Relaxed structures from a DFT study of these cases:
- a (001) superlattice of perovskite SrTiO3 and CaTiO3; 1 and 3 cation planes in turn, stress-free
- perovskite CaTiO3; stress-free

They can include metastable forms, forms that only their symmetry keeps from distorting, and reference structures, such as a clean host or a free molecule. Many lattices were held, and may come from another functional. Learned potentials proposed many of the starting structures, and made any amorphous part.

A crystal, started in the perovskite structure (Ca3SrTi4O12), loosely relaxed in PBEsol with the lattice free:
{"group": "Pm", "cell": {"a": 7.672, "b": 7.636, "c": 15.324, "beta": 90.63}, "sites": [["Ca", "1a", 0.0137, 0, 0.7363], ["Ca", "1a", 0.0182, 0, 0.2409], ["Ca", "1a", 0.024, 0, 0.4919], ["Ca", "1a", 0.5174, 0, 0.4866], ["Ca", "1a", 0.5238, 0, 0.7431], ["Ca", "1a", 0.5274, 0, 0.2437], ["Ca", "1b", 0.4723, 0.5, 0.757], ["Ca", "1b", 0.4751, 0.5, 0.2585], ["Ca", "1b", 0.4827, 0.5, 0.5138], ["Ca", "1b", 0.972, 0.5, 0.5094], ["Ca", "1b", 0.9853, 0.5, 0.7598], ["Ca", "1b", 0.987, 0.5, 0.2638], ["O", "1a", 0.2055, 0, 0.3629], ["O", "1a", 0.2096, 0, 0.8586], ["O", "1a", 0.2808, 0, 0.6501], ["O", "1a", 0.2865, 0, 0.1484], ["O", "1a", 0.7014, 0, 0.6101], ["O", "1a", 0.7225, 0, 0.1172], ["O", "1a", 0.7664, 0, 0.8889], ["O", "1a", 0.7833, 0, 0.401], ["O", "1b", 0.2209, 0.5, 0.6005], ["O", "1b", 0.2378, 0.5, 0.113], ["O", "1b", 0.2811, 0.5, 0.8852], ["O", "1b", 0.3049, 0.5, 0.3911], ["O", "1b", 0.7176, 0.5, 0.8534], ["O", "1b", 0.7248, 0.5, 0.3516], ["O", "1b", 0.7952, 0.5, 0.1425], ["O", "1b", 0.8006, 0.5, 0.6395], ["O", "2c", 0.0021, 0.2081, 0.6052], ["O", "2c", 0.0058, 0.2918, 0.3971], ["O", "2c", 0.008, 0.2167, 0.1159], ["O", "2c", 0.2116, 0.2907, 0.7482], ["O", "2c", 0.219, 0.2893, 0.2537], ["O", "2c", 0.2751, 0.2242, 0.0009], ["O", "2c", 0.2949, 0.2086, 0.5013], ["O", "2c", 0.4965, 0.2196, 0.8559], ["O", "2c", 0.5019, 0.2925, 0.6447], ["O", "2c", 0.5057, 0.2079, 0.3571], ["O", "2c", 0.5083, 0.2804, 0.1463], ["O", "2c", 0.7126, 0.2928, 0.5007], ["O", "2c", 0.7297, 0.2754, 0.0014], ["O", "2c", 0.7865, 0.2105, 0.7483], ["O", "2c", 0.7956, 0.2106, 0.2537], ["O", "2c", 0.9968, 0.2828, 0.8859], ["Sr", "1a", 0.0083, 0, 0.9951], ["Sr", "1a", 0.5101, 0, 0.9944], ["Sr", "1b", 0.494, 0.5, 0.0061], ["Sr", "1b", 0.9951, 0.5, 0.0058], ["Ti", "2c", 0.2455, 0.2482, 0.6231], ["Ti", "2c", 0.2473, 0.2517, 0.3771], ["Ti", "2c", 0.2482, 0.2496, 0.871], ["Ti", "2c", 0.2516, 0.2501, 0.1281], ["Ti", "2c", 0.7433, 0.2514, 0.6241], ["Ti", "2c", 0.7472, 0.2497, 0.3753], ["Ti", "2c", 0.7512, 0.2492, 0.8713], ["Ti", "2c", 0.7534, 0.251, 0.1289]]}

A crystal, started in the perovskite structure (Ca3SrTi4O12), loosely relaxed in PBEsol with the lattice free:
{"group": "P2/c", "cell": {"a": 15.258, "b": 5.42, "c": 5.454, "beta": 90.05}, "sites": [["Ca", "2e", 0, 0.2465, 0.25], ["Ca", "4g", 0.2483, 0.2437, 0.3003], ["O", "2e", 0, 0.1786, 0.75], ["O", "2f", 0.5, 0.2057, 0.75], ["O", "4g", 0.1063, 0.4605, 0.46], ["O", "4g", 0.143, 0.0439, 0.0423], ["O", "4g", 0.2475, 0.3221, 0.7316], ["O", "4g", 0.355, 0.033, 0.0339], ["O", "4g", 0.3848, 0.4697, 0.4714], ["Sr", "2f", 0.5, 0.25, 0.25], ["Ti", "4g", 0.1242, 0.2541, 0.7729], ["Ti", "4g", 0.3713, 0.2548, 0.7691]]}

A crystal, started in the perovskite structure (Ca3SrTi4O12), relaxed in PBEsol with the lattice free:
{"group": "Pmc2_1", "cell": {"a": 15.275, "b": 5.391, "c": 5.454}, "sites": [["Ca", "2a", 0, 0.2606, 0.4498], ["Ca", "4c", 0.2491, 0.2438, 0.5366], ["O", "2a", 0, 0.1685, 0.0211], ["O", "2b", 0.5, 0.203, 0.002], ["O", "4c", 0.103, 0.4581, 0.7105], ["O", "4c", 0.1443, 0.0411, 0.2921], ["O", "4c", 0.2471, 0.3247, 0.9805], ["O", "4c", 0.3542, 0.0301, 0.2771], ["O", "4c", 0.3856, 0.4706, 0.718], ["Sr", "2b", 0.5, 0.2538, 0.4822], ["Ti", "4c", 0.1233, 0.2467, 0.9866], ["Ti", "4c", 0.371, 0.2537, 0.0071]]}

A crystal, started in the perovskite structure (Ca3SrTi4O12), relaxed in r2SCAN+rVV10 with the lattice free:
{"group": "Pmc2_1", "cell": {"a": 15.303, "b": 5.403, "c": 5.454}, "sites": [["Ca", "2a", 0, 0.2598, 0.4521], ["Ca", "4c", 0.249, 0.2446, 0.5338], ["O", "2a", 0, 0.1704, 0.0197], ["O", "2b", 0.5, 0.205, 0.0012], ["O", "4c", 0.1036, 0.4584, 0.7106], ["O", "4c", 0.1437, 0.0407, 0.2914], ["O", "4c", 0.2471, 0.3225, 0.982], ["O", "4c", 0.3548, 0.0287, 0.2757], ["O", "4c", 0.385, 0.4721, 0.7194], ["Sr", "2b", 0.5, 0.2533, 0.4846], ["Ti", "4c", 0.1233, 0.2468, 0.9875], ["Ti", "4c", 0.371, 0.2536, 0.0068]]}

A crystal, started in the perovskite structure (Ca3SrTi4O12), relaxed in LDA with the lattice free:
{"group": "Pmc2_1", "cell": {"a": 15.134, "b": 5.333, "c": 5.402}, "sites": [["Ca", "2a", 0, 0.2607, 0.4503], ["Ca", "4c", 0.2486, 0.2424, 0.5402], ["O", "2a", 0, 0.1663, 0.0199], ["O", "2b", 0.5, 0.2019, 0.0019], ["O", "4c", 0.1024, 0.4586, 0.7076], ["O", "4c", 0.1451, 0.0418, 0.2899], ["O", "4c", 0.247, 0.3275, 0.9783], ["O", "4c", 0.3533, 0.0326, 0.2803], ["O", "4c", 0.386, 0.4681, 0.7161], ["Sr", "2b", 0.5, 0.2546, 0.4785], ["Ti", "4c", 0.1234, 0.2482, 0.9932], ["Ti", "4c", 0.3709, 0.2534, 0.0051]]}
